Simulation summary

PBEsol predicts that Sn$_4$Ge$_7$Si in P3m1 (-3% biaxial strain in (0001), no Poisson relaxation) has a mean in-plane stress σ$_∥$ (positive = tensile) of -4.708 GPa. DD-PBE0 predicts that BAl$_4$As$_4$Sb in I-4m2 (+1.5% [100]/[001] shear strain) has a computed band gap E$_g$ of 0.87 eV. PBEsol predicts that Li$_2$TlAsBr$_6$ in R-3 has a heat of formation of -1.09 eV per atom. r2SCAN predicts that Ag$_2$Al$_5$ in C2/m has a mean bond length between the Ag site and its 12 nearest neighbours of 2.861 angstrom. PET-OMat-S (machine-learned potential) predicts that PNO in P-4 has a cell volume per atom of 13.1 Å³/atom. PBEsol gives ordered Mo$_{0.5}$W$_{0.5}$Ni$_4$ in P4/m a bulk modulus K of 258 GPa. MACE-MPA-0 (machine-learned potential) gives ordered Mg$_{0.4}$Cd$_{0.2}$Zn$_{0.4}$O in I-4m2 a heat of formation of -1.95 eV per atom. HSE06 predicts that La$_3$ZnCdSn$_2$ in Imm2 (remark: doubtful: the cell and its end members may not have kept one structure) has a ΔE$_{mix}$ vs. Immm La$_3$Zn$_2$Sn$_2$ and Immm La$_3$Cd$_2$Sn$_2$ of 1.679 meV per atom. BLYP gives Li$_2$CaOS in P4/mmm a heat of formation of -2.07 eV per atom. optB86b-vdW gives HfTiC in Pmn2$_1$ a computed band gap E$_g$ of 0.00 eV. PET-OMat-S (machine-learned potential) gives SrZnSn in P63/mmc a heat of formation of -0.52 eV per atom. revPBE0 gives ordered Rb$_{0.5}$K$_{0.5}$Br in Fm-3m (lattice parameters set to RbKCl$_2$ values) a computed minimum direct band gap of 6.574 eV. PBEsol predicts that SrLaCu in Cmcm has a cell volume per atom of 32.8 Å³/atom. LAK gives Ni2AgSn2 in P3m1 a DOS within ~0.2 eV of E$_F$ of 0.318 states/eV per atom. r2SCAN predicts that Pd2Pt3Ag4 in Fmm2 has a calculated density of 14.25 g/cm³, a ⟨d$_{NN}$⟩ of 2.795 angstrom, a cell parameter a of 3.972 angstrom, a lattice constant b of 11.92 angstrom, a unit cell dimension c of 12.11 angstrom and an avg. distance from Pd to its 12 NNs of 2.818 angstrom. PBEsol gives Pb$_5$ZnS$_6$ in P-3m1 a heat of formation of -0.52 eV per atom. PBEsol gives Sr2Ir3Rh in R-3m a lowest zone-center optical phonon frequency (negative if imaginary) of 41.60 cm-1. PBEsol predicts that Mo$_2$CSi in Pmn2$_1$ has a Θ$_D$ (elastic) of 565.5 K. PBEsol predicts that ordered Ba$_{0.5}$Ca$_{0.5}$ in Cmmm has a lowest zone-center optical phonon frequency (negative if imaginary) of 52.30 cm-1, an EPC constant λ of 0.341 and an electronic mean free path at T = 300 K of 6.516 nm. HSE06 gives VNbW$_2$C$_2$ in Pm a computed band gap E$_g$ of 0.00 eV. HSE06 gives Ti$_2$CuAl in P4/mmm a heat of formation of -0.19 eV per atom. HLE16 gives Au$_4$Se$_4$Br$_3$F in P1 (remark: doubtful) a one-third of the trace of the high-frequency dielectric tensor of 7.779 and a n$_∞$ (orientational average) of 2.789. LDA predicts that Ni$_3$C (nickel carbide) in R-3c (uniaxial [11-20] strain of +2%, laterally clamped) has a DOS within ~0.2 eV of E$_F$ of 0.653 states/eV per atom. MACE-MPA-0 (machine-learned potential) gives Y$_2$HfO$_3$ in I4/mmm a heat of formation of -2.65 eV per atom.